DFT results

Formula & Case & Method & Remark & Result \\
\hline
thermal ALD of TaN on N-terminated ε-TaN(10-11) from TaCl5, then N2H4 & doses: 10 Pa for 2 s then 100 Pa for 10 s, with 5 s purges & a mean-field microkinetic model on rev-vdW-DF2 (worse than guessing on published processes) & this model missed its lab check; the model lacks some of a nitride's states, so a lack of growth may be false; no growth of TaN; that may be false, as this functional puts deposition too far uphill; the amount may depend on the film's assumed reach & net N growth per cycle (200 °C) 0.00 atoms/nm²; net Ta growth per cycle (200 °C) 0.00 atoms/nm² \\
thermal ALD process for TiN with TiBr$_4$ as the first precursor and NH$_3$ as the second reactant on N- and Ti-co-terminated TiN(100) & doses: 10 Pa for 2 s then 100 Pa for 10 s, with 5 s purges & a mean-field microkinetic model on optB88-vdW//rev-vdW-DF2 (worse than guessing on published processes) & this model missed its lab check; the model lacks some of a nitride's states, so a lack of growth may be false; no growth of TiN; that may be false, as this functional puts deposition too far uphill & net N growth per cycle (400 °C) 0.00 atoms/nm²; net Ti growth per cycle (400 °C) 0.00 atoms/nm² \\